Calculated properties

Crystal, Symmetry, lab value, Functional, Remark, ΔHf [eV/atom]
NaLi5O6, Cm, -, PBEsol, -, -1.35
tetragonal B₄P₂BiSb, #115, -, PBEsol+D3, -, 0.19
rhombohedral KN₃, #166, KN3 (I4/mcm): formation enthalpy = -0.33 kcal/mol, PBEsol, -, -0.24
trigonal CaMgS₂O₈, #164, -, MACE-MPA-0 (machine-learned potential), -, -2.21
orthorhombic InB₄As₅, #44, -, PBEsol, -, 0.11
trigonal Ti₅Mo, #164, -, HSE06, -, 0.10
monoclinic WTiSiGe₃, #5, -, HSE06, doubtful: it includes the strain energy of another functional's geometry, -0.20
triclinic Ga₂TeS₅, #1, -, PBEsol, -, -0.38